Ta2Hf2ZrN5 (Imm2) / DFT (r2SCAN) (remark: doubtful: it includes the strain energy of another functional's geometry) / formation energy -1.53 eV per atom
AlMn2Sb (P21) / SevenNet-0 (machine-learned potential) / formation energy -0.05 eV per atom